Computed values

r2SCANh predicts that BaHo₂PdO₅ [P4/mbm, tetragonal] (remark: 4f levels left out) has a calculated energy band gap of 3.5 eV. HSE06 predicts that Ca₂SiS₄ [Fd-3m, cubic] has a calculated energy band gap of 1.7 eV. DD-r2SCANH with spin-orbit coupling gives PbSiO₃ [P2₁2₁2₁, orthorhombic] a calculated energy band gap of 5.6 eV. r2SCAN+rVV10 predicts that La2PdSe4 [I4/mmm] has a calculated energy band gap of 0.0 eV.